DFT results

| crystal | symmetry | case | theory | surface energy [J/m2] |
|---|---|---|---|---|
| Nb3N | Pnma | (120) surface | LDA | 2.95 |